Calculated properties

gaseous TeOF⁺, singlet, cation of: fluorooxotellurium
functional: ωB97X-D3(BJ)
zero-point energy correction: 0.126 eV

gaseous Mo(NtBu)2(NH2)2, name: diamidobis(tert-butylimido)molybdenum
functional: ωB97X-D3(BJ)
zero-point energy correction: 8.325 eV

gaseous PtF6⁺, quartet, cation of: platinum hexafluoride
functional: ωB97X-D3(BJ)
zero-point energy correction: 0.417 eV
ω$_{min}$ (harmonic): 165 1/cm
highest normal-mode frequency (harmonic): 782 1/cm

gaseous InMe2(OH2)⁺, singlet, cation of: aquadimethylindium
functional: ωB97X-D3(BJ)
zero-point energy correction: 2.637 eV

gaseous SnI4⁺, doublet, cation of: tin tetraiodide
functional: ωB97X-D3(BJ)
zero-point energy correction: 0.074 eV
ω$_{min}$ (harmonic): 39 1/cm
highest normal-mode frequency (harmonic): 281 1/cm

gaseous AlH(NH3)⁺, doublet, cation of: amminehydridoaluminium
functional: ωB97X-D3(BJ)
zero-point energy correction: 1.213 eV
ω$_{min}$ (harmonic): 92 1/cm
highest normal-mode frequency (harmonic): 3537 1/cm

gaseous GaCl3(NH3)⁺, doublet, cation of: amminetrichlorogallium
functional: ωB97X-D3(BJ)
zero-point energy correction: 1.183 eV
ω$_{min}$ (harmonic): 61 1/cm
highest normal-mode frequency (harmonic): 3548 1/cm

gaseous TaO2I⁻, doublet, anion of: iododioxotantalum
functional: ωB97X-D3(BJ)
zero-point energy correction: 0.157 eV

gaseous MgFCl⁻, doublet, anion of: chlorofluoromagnesium
functional: ωB97X-D3(BJ)
zero-point energy correction: 0.069 eV

gaseous PH(SiH3), name: hydrido(silyl)phosphorus
functional: ωB97X-D3(BJ)
zero-point energy correction: 0.896 eV
ω$_{min}$ (harmonic): 194 1/cm
highest normal-mode frequency (harmonic): 2424 1/cm

gaseous AlCl3(py)⁺, doublet, cation of: trichloro(pyridine)aluminium
functional: ωB97X-D3(BJ)
zero-point energy correction: 2.652 eV

gaseous WHCl2⁻, quintet, anion of: dichlorohydridotungsten
functional: ωB97X-D3(BJ)
zero-point energy correction: 0.187 eV

gaseous NiI, name: nickel monoiodide
functional: ωB97X-D3(BJ)
zero-point energy correction: 0.017 eV
harmonic frequency: 277 1/cm

gaseous Ti(SiH3)(OMe)3⁺, doublet, rearranged, cation of: trimethoxo(silyl)titanium
functional: ωB97X-D3(BJ)
zero-point energy correction: 4.185 eV

gaseous ScCl3(PH3)⁻, doublet, anion of: trichloro(phosphine)scandium
functional: ωB97X-D3(BJ)
zero-point energy correction: 0.809 eV
ω$_{min}$ (harmonic): 40 1/cm
highest normal-mode frequency (harmonic): 2477 1/cm

gaseous MoCl5(AsH3)⁺, triplet, in loosely held pieces, cation of: (arsine)pentachloromolybdenum
functional: ωB97X-D3(BJ)
zero-point energy correction: 0.910 eV